| Formula | Symmetry | Method | r2SCAN E_g w/ SOC [eV] | expt. |
|---|---|---|---|---|
| C15H17FN2O5 | P2_1 | r2SCAN+SOC | 2.37 | - |
| Sr2GaAsSe5 | Cmc21 | r2SCAN+SOC | 1.32 | - |
| Ge4SeS3 | P-1 | r2SCAN+SOC | 1.26 | - |
| CaCuRhF6 | P42nm | r2SCAN+SOC | 0.72 | - |
| C17H12FNO3 | P21 | r2SCAN+SOC | 2.97 | - |
| Cs3SbBr2F6 | C2/m | r2SCAN+SOC | 3.00 | - |
| Li4IBr2Cl | Pmn2_1 | r2SCAN+SOC | 5.25 | - |
| calcium protactinium magnesium phosphide (Ca3Pa2MgP6) | C2/m | r2SCAN+SOC | 1.19 | - |
| barium hexafluoronickelate(IV) | R-3m | r2SCAN+SOC | 2.19 | - |
| Ba3Se2S | C2/c | r2SCAN+SOC | 2.28 | - |
| Al2SeO6 | Pnnm | r2SCAN+SOC | 3.47 | - |
| bismuth titanate niobate | P2_1 | r2SCAN+SOC | 2.74 | Bi3TiNbO9 (Cmc21): band gap = 3.1 eV (undoped) |
| YAgP2S6 | P-31c | r2SCAN+SOC | 2.42 | - |
| bixbyite gallium sesquioxide | - | r2SCAN+SOC | 3.26 | Ga2O3 (C2/m): band gap = 4.7 eV (approximate value) |
| calcium gold fluoride (CaAu2F8) | I422 | r2SCAN+SOC | 2.48 | - |
| strontium platinum titanium oxide (Sr2PtTiO6) | I4/m | r2SCAN+SOC | 1.25 | - |